{"compound": "Cu2Ga2MgSr", "space_group": "P-3m1", "method": "DFT (PBEsol)", "formation enthalpy [eV/atom]": -0.31}
{"compound": "Al5TaZn2", "space_group": "C2/m", "method": "r2SCAN+SOC", "formation enthalpy [eV/atom]": -0.09}
{"compound": "Cu5Pd4", "space_group": "Immm", "method": "PET-MAD-S 1.6 (machine-learned potential)", "formation enthalpy [eV/atom]": -0.09}
{"compound": "Pt2SnU", "space_group": "P6_3/mmc", "method": "DFT (PBEsol)", "formation enthalpy [eV/atom]": -0.44}
{"compound": "Co3Rh", "space_group": "Pm-3m", "method": "DFT (PBEsol)", "formation enthalpy [eV/atom]": 0.07}
{"compound": "HgZn3S3Se", "space_group": "R3m", "method": "DFT (PBEsol)", "formation enthalpy [eV/atom]": -0.62}
{"compound": "AgAlZr", "space_group": "P-6m2", "method": "HSE06 hybrid DFT", "remark": "doubtful: it includes the strain energy of another functional's geometry", "formation enthalpy [eV/atom]": -0.33}
{"compound": "W3SeS", "space_group": "Cmcm", "method": "HSE06 hybrid DFT", "remark": "doubtful: it includes the strain energy of another functional's geometry", "formation enthalpy [eV/atom]": 0.12}
{"compound": "Sc2Ge2Se5", "space_group": "Cm", "method": "HSE06 hybrid DFT", "formation enthalpy [eV/atom]": -1.12}
{"compound": "NbVFe2", "space_group": "P4/mmm", "method": "r2SCAN-L", "remark": "doubtful: it includes the strain energy of another functional's geometry", "formation enthalpy [eV/atom]": -0.06}
{"compound": "FeHf4Pt", "space_group": "P4/mcc", "method": "r2SCAN meta-GGA", "formation enthalpy [eV/atom]": -0.41}
{"compound": "Bi2Cs2O5", "space_group": "P1", "method": "MACE-MPA-0 (machine-learned potential)", "remark": "doubtful: it relaxed to a cell whose proportions differ from the given one's by over 8%", "formation enthalpy [eV/atom]": -1.37}
{"compound": "FeMn2Ni4Pt", "space_group": "Cmmm", "method": "r2SCAN meta-GGA", "formation enthalpy [eV/atom]": -0.23}
{"compound": "AsGa3NSb", "space_group": "Cm", "method": "DFT (PBEsol)", "formation enthalpy [eV/atom]": -0.12}
{"compound": "Co2Fe4Mn", "space_group": "Fmm2", "method": "DFT (PBEsol)", "formation enthalpy [eV/atom]": 0.04}
{"compound": "AlAs2Ga2N", "space_group": "P3m1", "method": "DFT (PBEsol)", "formation enthalpy [eV/atom]": -0.18}
{"compound": "Li4O8SeTe", "space_group": "P222_1", "method": "SCAN", "formation enthalpy [eV/atom]": -1.61}
{"compound": "Hf3N4TiZr8", "space_group": "C2/m", "method": "optB88-vdW", "remark": "doubtful: it includes the strain energy of another functional's geometry", "formation enthalpy [eV/atom]": -1.10}
{"compound": "Mg2Hg2TeSe3", "space_group": "Pm", "method": "WC", "formation enthalpy [eV/atom]": -0.68}
{"compound": "C2HfTa", "space_group": "P4/nmm", "method": "PET-OMat-S (machine-learned potential)", "formation enthalpy [eV/atom]": -0.84}
{"compound": "Al3GeMg3PdSn", "space_group": "P-6", "method": "TPSS", "remark": "doubtful: it includes the strain energy of another functional's geometry", "formation enthalpy [eV/atom]": -0.31}
{"compound": "Ag6Au5Ga", "space_group": "Immm", "method": "DFT (PBEsol)", "formation enthalpy [eV/atom]": -0.07}
{"compound": "CuGe2P3", "space_group": "Cc", "method": "PET-OMAD-S (machine-learned potential)", "formation enthalpy [eV/atom]": -0.11}
{"compound": "F3InTl", "space_group": "C2/m", "method": "HSE06 hybrid DFT", "remark": "doubtful: it includes the strain energy of another functional's geometry", "formation enthalpy [eV/atom]": -2.14}